First-principles data

bare a-Al2O3, surface O atom (bonded to 2 Al, and to Al of the adsorbate; 0.1 Å above the adsorbate-free surface's top heavy atom; one of 2 alike) beside reacted AlMe3 (split into C2H6Al (on Al and O) and CH3 (on Al)), coverage 0.90 per nm²
functional: r²SCAN+rVV10
remark: one small patch, and a learned potential made the glass; other products may be lower
shortest bond length O-Al: 1.78 Å
longest bond length O-Al: 1.89 Å
bond length O-Al (to the adsorbate): 1.83 Å